First-principles data

A Ga atom (bonded to 4 O; 3.38 Å from the defect) at an O vacancy holding one H (charge +1; as H on metal; the missing O was bonded to 1 In, 1 Ga and 1 Zn; nearest metals In at 2.0 Å, Zn at 2.0 Å, Ga at 3.4 Å, In at 3.6 Å and Zn at 4.1 Å) in a-InGaZnO4 at a low density of 4.75 g/cm³ was studied in r2SCAN (remark: not checked against measurements; a learned potential made the glass; without the cell's charged background, about 0.2 eV higher per unit of positive charge; with the core hole its sign may differ), where its initial-state Ga 1s binding-energy shift (relative to its element's mean in the defect-free film) equals -0.03 eV and its initial-state Ga 1s binding-energy shift (relative to the same atom without the defect) equals 0.33 eV.
A Ga atom (bonded to 4 O; 2.42 Å from the defect) at an O vacancy holding two H (charge 0; as two H on metals; the missing O was bonded to 2 In and 1 Ga; nearest metals In at 1.8 Å, Ga at 1.8 Å, In at 2.3 Å, Ga at 3.1 Å and Ga at 3.2 Å) in amorphous In-Ga-Zn oxide (In:Ga:Zn = 1:3:2) was studied in r2SCAN (remark: not checked against measurements; a learned potential made the glass; with the core hole its sign may differ), where its initial-state Ga 1s binding-energy shift (relative to its element's mean in the defect-free film) equals 0.13 eV and its initial-state Ga 1s binding-energy shift (relative to the same atom without the defect) equals 0.15 eV.
A Ga atom (bonded to 4 O; 3.49 Å from the defect) at an O vacancy (charge 0; the missing O was bonded to 3 Ga; nearest metals Ga at 1.5 Å, Ga at 1.6 Å, Ga at 2.2 Å, Ga at 3.4 Å and Ga at 3.5 Å) in amorphous Ga2O3 (a-Ga2O3) was studied in r2SCAN (remark: not checked against measurements; a learned potential made the glass; with the core hole its sign may differ), where its initial-state Ga 1s binding-energy shift (relative to its element's mean in the defect-free film) equals 0.27 eV and its initial-state Ga 1s binding-energy shift (relative to the same atom without the defect) equals 0.06 eV.
Within r2SCAN, a Ga atom (bonded to 5 O; 3.77 Å from the defect) at interstitial H (charge -1; as H on metal; nearest metals Ga at 1.5 Å, Ga at 2.0 Å, Ga at 3.2 Å, Zn at 3.3 Å and Ga at 3.6 Å) in gallium zinc oxide (amorphous, 5 Ga per 1 Zn) (remark: not checked against measurements; a learned potential made the glass; usually not the lowest form at this charge; includes a lasting rearrangement of the glass; without the cell's charged background, about 0.2 eV higher per unit of positive charge; with the core hole its sign may differ) is found to have an initial-state Ga 1s binding-energy shift (relative to its element's mean in the defect-free film) of 0.15 eV and an initial-state Ga 1s binding-energy shift (relative to the same atom without the defect) of -0.36 eV.